First-principles data

Ga7Al3 in P-1, neutral Ga vacancy (site 2 of 4), 30-atom cell / PBEsol / density of states within about 0.4 eV of the Fermi level 0.398 states/eV per atom
Ca2Rh3PtSn4 in P-4m2, #115, neutral point defect V(Ca), 30-atom cell / r²SCAN / density of states within about 0.4 eV of the Fermi level 0.529 states/eV per atom
Al2B2N3As in Cm, #8 / HSE06 / density of states within about 0.2 eV of the Fermi level 0.086 states/eV per atom
Sc8Ta in I4/mmm, #139 / PET-MAD-S 1.6 (machine-learned potential) / shear modulus (Hill average) 18.55 GPa / Young's modulus (Hill average) 49.36 GPa / elastic constant C11 83.47 GPa / elastic constant C12 16.93 GPa / elastic constant C13 44.78 GPa / elastic constant C33 56.71 GPa
Nb6WC2N5 in P1, #1 / r²SCAN / lattice constant a 2.961 Å / lattice constant b 6.456 Å / lattice constant c 8.344 Å
Ga5P3As2 in Cm, Te substituting for As (site 2 of 2), 1 in 6 / r²SCAN / lattice constant a 13.12 Å / lattice constant b 3.936 Å / lattice constant c 9.634 Å / mean distance from the doped site to its 4 nearest neighbours 2.682 Å / change in volume per atom 2.189 %
wurtzite-stannite Cu2HgSiSe4, point defect Tl(Hg), 1 in 4 / r²SCAN / lattice constant a 8.163 Å / lattice constant b 6.787 Å / lattice constant c 6.603 Å / mean distance from the doped site to its 4 nearest neighbours 2.900 Å / change in volume per atom 1.488 %
Sr2PdAg in P21/m, #11, (010)-oriented surface, 9.2 Å film / HSE06 / density of states within about 0.2 eV of the Fermi level 0.526 states/eV per atom
La5As4S in I4/mmm, #139, (110)-oriented surface, 6.1 Å film / PBEsol / surface energy 0.67 J/m²
Fe4Co3, (001) film, about 10 Å thick ({100} on the underlying cubic axes), with Cr for the outermost Fe / PBEsol+DMFT / largest lasting moment of a d shell in the paramagnet 4.214 μB / largest instantaneous moment of a d shell 4.325 μB
ordered ZnS0.6Se0.4 in Imm2, #44 / r²SCAN / volume 20.8 Å³ per atom
Ti3Al in I4/mmm, Zn substituting for Al, 1 in 9 / PET-OMat-S (machine-learned potential) / substitution energy 0.53 eV
Sc4RuCo in I422, #97, (100)-oriented surface, 9.4 Å film / r²SCAN / surface energy 1.20 J/m²
Li2SrSe2 in P-3m1, (11-20) surface, 12.9 Å film / LDA (remark: doubtful: it includes the strain energy of another functional's geometry) / surface energy 0.65 J/m²
TaV2Mn3 in P4/mmm, #123 / MACE-MPA-0 (machine-learned potential) / elastic constant C44 64.55 GPa / Poisson's ratio (Hill average) 0.345 / longitudinal speed of sound in a polycrystal 6.122 km/s / transverse speed of sound in a polycrystal 2.976 km/s / elastic Debye temperature 425.2 K
Zr2Pt12CuAg in I4/mmm, #139 / PET-OMAD-S (machine-learned potential) / transverse speed of sound in a polycrystal 2.174 km/s / elastic Debye temperature 292.3 K
TiMn2Al in P4/mmm, #123, neutral point defect V(Ti), 32-atom cell / r²SCAN (remark: doubtful) / mean outward shift of the defect site's first shell of neighbours -0.082 Å / largest shift of a host atom 0.083 Å
Ca3Pd2Au, (110)-cut slab, about 7 Å thick, with Hg for the outermost Au / PBEsol (remark: doubtful) / density of states within about 0.2 eV of the Fermi level 0.368 states/eV per atom
Ge7S2Se2Te3 in Cm, #8, point defect Sn(Ge) (site 6 of 7), 1 in 28 / HSE06 (remark: doubtful: it includes the strain energy of another functional's geometry) / substitution energy -0.32 eV
chalcopyrite silver gallium telluride, point defect Ta(Ag), 1 in 8 / HSE06 (remark: doubtful: it includes the strain energy of another functional's geometry) / substitution energy 3.48 eV
NiBF5 in C2/c, #15, point defect Cl(F) (site 1 of 3), 1 in 20 / RS-DDH (remark: not the ground state) / calculated widest gap near the Fermi level 7.363 eV / calculated gap between filled and empty levels 7.363 eV / net spin moment of the cell 8 μB / largest spin moment on one atom 1.818 μB
HfRh6Sb in P4/mmm, neutral C interstitial, 32-atom cell / optB86b-vdW / density of states within about 0.4 eV of the Fermi level 0.689 states/eV per atom
Mn2Rh3Sb in P-3m1, #164, (11-20)-oriented surface, 8.7 Å film / r²SCAN / surface energy 1.56 J/m²
K2Na2PbO4 in C2/m, #12 / SevenNet-l3i5 (machine-learned potential) / shear modulus (Hill average) 25.40 GPa / Young's modulus (Hill average) 62.96 GPa / highest zone-centre vibration of the computed cell 461.1 cm⁻¹ / Poisson's ratio (Hill average) 0.240 / longitudinal speed of sound in a polycrystal 4.250 km/s / transverse speed of sound in a polycrystal 2.487 km/s